| Crystal | Space group | Theory | Result |
|---|---|---|---|
| Mg2NiO3 | P-3m1, #164 | r²SCAN+U | conduction-band density-of-states effective mass 4.4 m0; electron effective density of states (Nc) at room temperature 2.3e+20 per cm³; ΔE to next CB (same spin) 0.17 eV; energy offset to the CBM of the other spin channel 0.46 eV; hole effective mass mh* 2.5 m0; mh* (DOS) 2.8 m0 |
| CaMgNp2O8 | Cmmm, #65 | r2SCAN | conduction-band density-of-states effective mass 8.1 m0; electron effective density of states (Nc) at room temperature 5.8e+20 per cm³; ΔE to next CB (same spin) 0.00 eV; hole effective mass mh* 27 m0; mh* (DOS) 14 m0; effective density of states for holes at room temperature 1.3e+21 per cm³ |